Calculated properties

crystal & system & method & remark & result \\
\hline
V_O-2H complex in a-InGaZnO with In:Ga:Zn = 1:3:2 & mean value over the sites & DD-PBE0 + transition-state theory with r2SCAN prefactors & a learned potential made the glass; not checked against measurements & log10 of the lowest-barrier hop's rate per second (charge 0, from two H on metals to one H on metal and a hydroxyl, at 100 °C) -5.6; log10 of the lowest-barrier hop's rate per second (charge 0, from two H on metals to one H on metal and a hydroxyl, at 250 °C) -0.1; log10 of the lowest-barrier hop's rate per second (charge 0, from two H on metals to one H on metal and a hydroxyl, at 400 °C) 3.0 \\
m-HfO2 & H–Y complex (H_i–Y_Hf), charge 0, atom: O with 1 H at 0.98 Å, 2 Hf at 2.14 to 2.24 Å, 1 Y at 2.27 Å and 1 O at 2.57 Å, 1.0 Å from the defect & HSE06 ΔSCF on r2SCAN geometries & such values missed their lab check & core-level O 1s binding-energy shift (relative to the same site in the perfect crystal) 2.16 eV; core-level O 1s binding-energy shift (relative to the mean over O's sites in the perfect crystal) 1.90 eV \\